First-principles data

According to r2SCAN-D4/SMD//B3LYP-D4, the aqueous cleavage of the Si-N bond of Si(NH2)2-NH in the ring Si(NH2)2NH(SiH2NH)3 (a cluster model of silicon nitride) by HF with H3O⁺ (3 further explicit waters, etchant at 1 mol/L, its parts already together, an alternative to the lowest path found, associative path) (remark: this method missed its lab check; the vibrations don't confirm a saddle; ωB97M-V's Si-N barriers are far below those from measured etch rates) has a Gibbs energy barrier at 25 °C (largest rise from the reactants or any minimum reached first) of 60.5 kJ/mol.

At the TASK on r2SCAN geometries level, GaN in the P63mc structure containing 6.1×10²⁰ calcium impurities per cubic centimeter on 1.39% of the gallium lattice positions (regularly spaced neutral dopants, constrained to the pristine r2SCAN cell, no SO coupling) (remark: not checked against measurements) shows a theoretical band gap of the undoped host of 2.982 eV.

According to DD-RSH-CAM, Pd on Al's site in Al8SbAs7 in F-43m (an ordered alloy, on the 16e site with 3 As + 1 Sb neighbours at a mean 2.49 Å) (remark: less sure for a partly filled d or f shell; a lower state may be missing) has a transition level above valence band (+1/0) of 0.26 eV, a transition level below conduction band (+1/0) of 1.52 eV, a transition level above valence band (0/-1) of 0.96 eV and a transition level below conduction band (0/-1) of 0.82 eV.

According to HSE06, Ru on Ge's site in α-GeSe in Pnma (remark: less sure for a partly filled d or f shell; a charge may not be stable) has a transition level below conduction band (-1/-2) of 0.22 eV.